DFT results

crystal; case; method; remark; ⁶⁷Zn quadrupolar coupling constant C_Q [MHz]; η (EFG)
amorphous InGaZnO4 of low density (4.75 g/cm³); "Zn atom (bonded to 4 O; 3.00 Å from the defect) at interstitial H (charge -1; as a hydroxyl; nearest metals Ga at 2.4 Å, Zn at 2.5 Å, In at 2.5 Å, Zn at 3.0 Å and In at 3.0 Å)"; r²SCAN; "such values missed their lab check; a learned potential made the glass; it may ionize in a larger cell; metals trap two of the electrons, and in HSE06 such forms are almost never as stable as charge +1"; 23.5; 0.57